DFT results

* Al2B4AsP3Sb2 [Cm]: r²SCAN (remark: doubtful) CBM effective mass 0.46 m0
* Hf2CN4 [P-3m1]: vdW-DF CBM effective mass 0.99 m0
* CdBe2S2Se [Imm2]: r²SCAN+D4 CBM effective mass 0.45 m0
* GeBi2Te4 [R3m]: optB88-vdW (remark: doubtful) CBM effective mass 0.79 m0
* SrCaAl2Si2O8F2 [C2]: mBEEF CBM effective mass 0.48 m0
* BSiPN4 [R3]: GGA-PBEsol CBM effective mass 1.55 m0
* Al3PAs2 [P6_3mc]: AK13 CBM effective mass 0.41 m0
* Cd3ZnTe4 [P3m1]: GLLB-SC CBM effective mass 0.09 m0